First-principles data

* aqueous half-reaction [Sn(C6H4O2)(OH)2(H2O)2] + 2 e⁻ ⇌ [Sn(C6H4O2)(OH)2]²⁻ + 2 H2O, ligand, in any protonation state: catecholate: PBE0-D3(BJ)/SMD//B3LYP-D4 with no outer waters and a literature proton hydration energy (remark: the same calculation in ωB97M-V/SMD missed its lab check; the method's mean absolute error on like measurements is 0.38 V) standard reduction potential on the SHE scale -0.48 V
* bare Si(100) slab with p(2×2) dimer buckling, surface Si atom (bonded to H and 3 Si, and to Al of the adsorbate; 0.6 Å below the adsorbate-free surface's top heavy atom) beside reacted AlHMe2 (split into CH4Al (on Si) and CH3 (on Si)), coverage 0.85 × 10¹⁴ cm⁻²: PBEsol ΔSCF on r2SCAN+rVV10 geometries (remark: its lab check passed, but had no case like this; other products may be lower) binding energy Eb of the silicon 2p3/2 level with respect to the vacuum level of the surface without adsorbates (calibrated to one measured line) 104.62 eV, Si 2p3/2 core-level shift with respect to the substrate line 0.28 eV
* (2×1) phase of H-capped Si(001), reaction SiH3CH3(g) + H* → SiH2CH3* + H2(g) (exchange with a surface group; the two bonds swap partners) at a surface Ge atom next to Ge, A_cell = 2.36 nm²: RPBE//r2SCAN+rVV10 (remark: not checked against measurements) E_ads before reaction (negative = bound) 0.20 eV, E_rxn (non-interacting reactants to non-interacting products) -0.06 eV, ΔE (separated reactants → adsorbed products, before desorption) -0.06 eV, ΔE for desorption of the volatile product 0.01 eV
* thermal ALD of molybdenum on Mo(110) with Mo(C₆H₆)(CO)₃ as the precursor, followed by NH₃ and then H₂, doses: 10 Pa for 2 s then 100 Pa for 10 s then 100 Pa for 10 s, with 5 s purges: a mean-field microkinetic model on RPBE//rev-vdW-DF2 (worse than guessing on published processes) (remark: this model missed its lab check; the model has no sink for the precursor's carbon, so any that stays limits growth; self-limited growth, with solid Mo2C favoured; the precursor alone deposits more if its residues can form a compound; growth that counts as self-limited may still rise with the dose) net growth per cycle of molybdenum at a deposition temperature of 400 °C 3.3 atoms/nm²